compound & system & method & remark & lg(r$_{net}$ / s⁻¹) per site, competing pathways excluded, T = 150 °C & lg(r$_{net}$ / s⁻¹) per site, competing pathways excluded, T = 250 °C & lg(r$_{net}$ / s⁻¹) per site, competing pathways excluded, T = 350 °C \\
\hline
amorphous SiO$_{2}$ surface with an OH density of 4.1 nm⁻² & reaction O-H* + Hf(MeCp)2Me(OMe) → O-Hf(MeCp)2(OMe)* + CH4 (Hf(MeCp)2Me(OMe) = methoxo(methyl)bis(methylcyclopentadienyl)hafnium) at a full inhibitor layer of acetic acid (bound by AcOH + OH* → C2H3O2* + H2O; 3.4 per nm²), surface cell area 1.45 nm², p = 10 Pa & transition-state theory on HSE06-D3(BJ)//r²SCAN+rVV10 & not checked against measurements; a spectator ligand has slipped on or left its metal; one patch of a glass that a learned potential made; the slab has a lower form; with estimated vibrations & -15.5 & -13.2 & -11.7 \\